| compound | space group | case | method | remark | result | measured |
|---|---|---|---|---|---|---|
| Zr$_{3}$NbTi$_{4}$Si$_{8}$ | Pmm2 | biaxially strained by +1.6% in the (001) plane, cell otherwise fixed | GGA-PBE | - | electronic density of states near the Fermi level (within about 0.4 eV) 0.597 states/eV per atom; strain energy per atom 8.298 meV atom⁻¹; average in-plane stress (σ$_{xx}$ + σ$_{yy}$)/2 (tensile > 0) 5.176 GPa | - |
| molybdenum diboride | P6$_{3}$/mmc | - | GGA-PBE | - | electronic density of states near the Fermi level (within about 0.4 eV) 0.292 states/eV per atom | - |
| NbSn3S8 | P-6m2 | - | GGA-PBE | doubtful | electronic density of states near the Fermi level (within about 0.4 eV) 0.305 states/eV per atom | - |
| WReS$_{3}$Se | P3m1 | - | DFT-LDA | - | electronic density of states near the Fermi level (within about 0.4 eV) 0.451 states/eV per atom; highest spin magnetic moment among all atomic sites 0.000 μB | - |
| Sr$_{5}$Ge$_{3}$H | I4/mcm | - | GGA-PBE | doubtful | electronic density of states near the Fermi level (within about 0.4 eV) 0.478 states/eV per atom | - |
| TaVO5 | Cmmm | at 6 GPa | GGA-PBEsol | - | electronic density of states near the Fermi level (within about 0.4 eV) 0.126 states/eV per atom | - |
| HfZrN | Pm | -1.5% biaxial strain in the (001) plane | GGA-PBEsol | - | electronic density of states near the Fermi level (within about 0.4 eV) 0.479 states/eV per atom; strain energy per atom 4.506 meV atom⁻¹; average in-plane stress (σ$_{xx}$ + σ$_{yy}$)/2 (tensile > 0) -2.274 GPa | - |
| HfMo2N3 | C2/m | +2.4% biaxial strain in the (010) plane | r²SCAN | - | electronic density of states near the Fermi level (within about 0.4 eV) 0.358 states/eV per atom | - |
| Ti$_{3}$TaAl$_{8}$ | Imm2 | biaxially strained by +2% in the (010) plane, cell otherwise fixed | GGA-PBEsol | - | electronic density of states near the Fermi level (within about 0.4 eV) 0.495 states/eV per atom; strain energy per atom 10.45 meV atom⁻¹; average in-plane stress (σ$_{xx}$ + σ$_{yy}$)/2 (tensile > 0) 5.280 GPa | - |
| Hf$_{4}$AuCuAl$_{6}$ | C2/m | - | DFT-LDA | - | electronic density of states near the Fermi level (within about 0.4 eV) 0.654 states/eV per atom | - |
| ScB5P6 | Amm2 | - | PBE+D3(BJ) | - | electronic density of states near the Fermi level (within about 0.4 eV) 0.236 states/eV per atom | - |
| NbW$_{2}$MoS$_{8}$ | Pmm2 | - | PBE+D3(BJ) | - | electronic density of states near the Fermi level (within about 0.4 eV) 0.229 states/eV per atom | - |
| ScB2N3 | P63/mmc | - | DFT-LDA | - | electronic density of states near the Fermi level (within about 0.4 eV) 0.221 states/eV per atom | - |
| TaBiSb$_{2}$O$_{10}$ | Pm | - | GGA-PBEsol | doubtful | electronic density of states near the Fermi level (within about 0.4 eV) 0.189 states/eV per atom | - |
| ZrTa3Si4 | Cmc21 | - | r²SCAN | - | electronic density of states near the Fermi level (within about 0.4 eV) 0.470 states/eV per atom | - |
| CaMg14Nb | P-6m2 | - | r²SCAN | - | electronic density of states near the Fermi level (within about 0.4 eV) 0.562 states/eV per atom | - |
| Mg$_{4}$Ir$_{10}$CoNiB$_{4}$ | P4/m | biaxial ε$_{∥}$ = -3.6%, (001) plane | r²SCAN | - | electronic density of states near the Fermi level (within about 0.4 eV) 0.431 states/eV per atom; spin polarization near E$_{F}$ -11.14 %; highest spin magnetic moment among all atomic sites 2.222 μB | - |
| TaSiC2 | P3m1 | +1.2% biaxial strain in the (0001) plane | GGA-PBEsol | - | electronic density of states near the Fermi level (within about 0.4 eV) 0.281 states/eV per atom; strain energy per atom 4.547 meV atom⁻¹; average in-plane stress (σ$_{xx}$ + σ$_{yy}$)/2 (tensile > 0) 5.025 GPa | - |
| Ta$_{3}$AlC$_{2}$ | P6$_{3}$/mmc | biaxial ε$_{∥}$ = +2%, (0001) plane | WC | - | electronic density of states near the Fermi level (within about 0.4 eV) 0.268 states/eV per atom | - |
| YbC$_{6}$ | P6$_{3}$/mmc | biaxial ε$_{∥}$ = -2.25%, (0001) plane | GGA-PBEsol | doubtful | electronic density of states near the Fermi level (within about 0.4 eV) 0.335 states/eV per atom; strain energy per atom 27.11 meV atom⁻¹; average in-plane stress (σ$_{xx}$ + σ$_{yy}$)/2 (tensile > 0) -19.78 GPa | - |
| SrPbFe$_{4}$O$_{6}$ | Cmmm | - | GGA-PBE | - | electronic density of states near the Fermi level (within about 0.4 eV) 0.715 states/eV per atom; spin polarization near E$_{F}$ -57.16 % | - |
| tin ditelluride | Fd$\bar{3}$m | - | GGA-PBEsol | - | electronic density of states near the Fermi level (within about 0.4 eV) 0.652 states/eV per atom | - |
| cubic dititanium carbide | - | biaxial ε$_{∥}$ = +3%, (001) plane | GGA-PBE | - | electronic density of states near the Fermi level (within about 0.4 eV) 0.587 states/eV per atom; strain energy per atom 13.58 meV atom⁻¹; average in-plane stress (σ$_{xx}$ + σ$_{yy}$)/2 (tensile > 0) 5.293 GPa | - |
| LiAgC12 | P6/mmm | on the lattice of LiZnC12 | GGA-PBE | - | electronic density of states near the Fermi level (within about 0.4 eV) 0.184 states/eV per atom | - |
| Sr$_{3}$HfNb$_{2}$O$_{9}$ | Cmmm | at p = 2 GPa | DFT-LDA | - | electronic density of states near the Fermi level (within about 0.4 eV) 0.177 states/eV per atom | - |
| W$_{3}$MoGe$_{2}$Si$_{6}$ | C2/m | - | GGA-PBEsol | - | electronic density of states near the Fermi level (within about 0.4 eV) 0.155 states/eV per atom | - |
| Ta$_{5}$NbN$_{6}$ | Pmm2 | - | r²SCAN | - | electronic density of states near the Fermi level (within about 0.4 eV) 0.049 states/eV per atom | - |
| TiCoSi | Pnma | - | GGA-PBE | - | electronic density of states near the Fermi level (within about 0.4 eV) 0.794 states/eV per atom | - |
| orthorhombic perovskite lanthanum manganite | - | biaxial ε$_{∥}$ = +0.8%, (001) plane | GGA-PBEsol | - | electronic density of states near the Fermi level (within about 0.4 eV) 0.221 states/eV per atom; spin polarization near E$_{F}$ 6.76 %; highest spin magnetic moment among all atomic sites 3.170 μB; strain energy per atom 0.744 meV atom⁻¹; average in-plane stress (σ$_{xx}$ + σ$_{yy}$)/2 (tensile > 0) 1.520 GPa | unstrained LaMnO3 (orthorhombic, Pnma): ordered moment = 3.7 μB (for Mn, 4.2 K) |
| Ge2Sn | P3m1 | - | GGA-PBE | - | electronic density of states near the Fermi level (within about 0.4 eV) 0.146 states/eV per atom | - |
| GaAl11 | Amm2 | - | RPBE | - | electronic density of states near the Fermi level (within about 0.4 eV) 0.392 states/eV per atom | - |
| Th2P2SeS | P21/m | - | LAK | - | electronic density of states near the Fermi level (within about 0.4 eV) 0.200 states/eV per atom | - |